- hydroxylated rutile SnO₂(110) (OH_t 4.7 nm⁻², OH_br 4.7 nm⁻²), C atom (in C2H6GaO; bonded to 3 H and C) of the adsorbed product of the step O-GaEt2* + H2O → O-GaEt(OH)* + C2H6 (earlier: GaEt3 binds at O-H and loses Et as C2H6), adsorbate coverage of 0.78 per nm²: r²SCAN ΔSCF on r²SCAN+rVV10 geometries (remark: its lab check passed, but had no case like this; the product may have lower forms) core-level C 1s binding energy (from the vacuum level of the adsorbate-free surface, calibrated to one measured line) 289.80 eV
- ordered Hf₀.₅Zr₀.₅O₂ in Pc, substitutional Ga on the Hf site next to substitutional Ta on the Hf site, polar orthorhombic phase, Hf and Zr in alternate (001) planes, charge -1, spin 1/2, about C1 symmetry, nucleus: O with 1 Ta at 2.04 Å, 1 Zr at 2.13 Å and 1 Hf at 2.15 Å, 2.04 Å from the atom with the most spin: DD-PBE0 on HSE06 geometries isotropic ¹⁷O hyperfine coupling a 3.97 MHz, axial ¹⁷O hyperfine coupling b (A∥ = a + 2b) -3.60 MHz, quadrupole coupling eQVzz/h of ¹⁷O 2.51 MHz, net spin on the atom (in its Voronoi cell) 0.043 electrons
- tetragonal SrTiO₃(001) with TiO₂ termination, initially bare, after uptake of 5.0 HCl/nm², reaction HCl(g) → HCl(surface, split or whole), 1.21 nm^2 surface supercell: RPBE//r²SCAN+rVV10 (remark: not checked against measurements; a rebuilt layer, which a real surface needn't reach) mean reaction energy (from zero up to this coverage) -1.01 eV, mean reaction energy (from 2.5 per nm² up to this coverage) -0.82 eV
- splitting of surface-bound SiH₃Cl into adsorbed SiH₂Cl and one hydrogen adatom on the silicon-terminated (10-12) face of NbSi₂ precovered with 5.2 iodine atoms per square nanometer, cell cross-section 1.53 nm^2: r²SCAN+rVV10//rev-vdW-DF2 (remark: the same calculation in rev-vdW-DF2 missed its lab check on clean surfaces' barriers; the saddle has no imaginary mode on a rigid slab; the layer rearranges into a higher form than its reference, and a lower one may exist; getting through the layer probably has a higher barrier) activation barrier from the adsorbed reactant 0.16 eV, reverse activation barrier from the separately adsorbed products 0.63 eV, energy of the transition state relative to the gas-phase reactant -0.31 eV